## MnPd5Si (manganese palladium silicide) (No. 123)
MACE-MPA-0 (machine-learned potential) results
C44: 65.99 GPa
Poisson's ratio (Hill): 0.318
aggregate compressional wave velocity V_P: 4.956 km/s
speed of sound (shear waves, polycrystal): 2.562 km/s
Debye temperature Θ_D from the average sound velocity: 343.2 K

## fluorite-type PtAl2 (Fm-3m)
GGA-PBEsol results
C44: 46.94 GPa
Poisson's ratio (Hill): 0.364
aggregate compressional wave velocity V_P: 4.917 km/s
speed of sound (shear waves, polycrystal): 2.270 km/s
Debye temperature Θ_D from the average sound velocity: 295.9 K

## intermetallic MoCoPd2 (No. 123)
EAM (force field) results
C44: 72.18 GPa
Poisson's ratio (Hill): 0.401
aggregate compressional wave velocity V_P: 4.548 km/s
speed of sound (shear waves, polycrystal): 1.851 km/s
Debye temperature Θ_D from the average sound velocity: 255.8 K

## AuAgZn2 (Fm-3m)
HSE12 results
C44: 64.07 GPa
Poisson's ratio (Hill): 0.375